DFT results

- Pb2SnMgTeS3 (space group P-1): PET-OMAD-S (machine-learned potential) (remark: doubtful: the cell and its end members may not have kept one structure) mixing energy relative to Pb2SnMgTe4 and Pb2SnMgS4 in the C2/m structure 48.98 meV atom⁻¹